r2SCAN+U run on IrLi4MnO6 [C2, No. 5] finished: maximum spin moment within an atomic sphere = 2.72 μ_B
DFT (r2SCAN) run on dichromium carbide (Cr2C) [P-31m, No. 162] finished: maximum spin moment within an atomic sphere = 1.79 μ_B
DFT (r2SCAN) run on CeRhSi [Pnma, No. 62] finished: maximum spin moment within an atomic sphere = 0.75 μ_B, ΔE (lowest non-altermagnetic order minus lowest altermagnetic order) = -8.7 meV per magnetic atom
r2SCAN+U run on ZnMnSnO4 [P4122] finished: maximum spin moment within an atomic sphere = 4.18 μ_B, ΔE (lowest non-altermagnetic order minus lowest altermagnetic order) = -2.0 meV per magnetic atom
r2SCAN+U run on Mn2O7Si2 [C2/m, No. 12] finished: maximum spin moment within an atomic sphere = 3.31 μ_B
DFT (r2SCAN) run on HfNNiO [P21/m, No. 11] finished: maximum spin moment within an atomic sphere = 0.30 μ_B
DFT (r2SCAN) run on BaScSn [P4/nmm, No. 129] finished: maximum spin moment within an atomic sphere = 0.47 μ_B
DFT (r2SCAN) run on As4Fe4Hf3 [Pm, No. 6] finished: maximum spin moment within an atomic sphere = 2.57 μ_B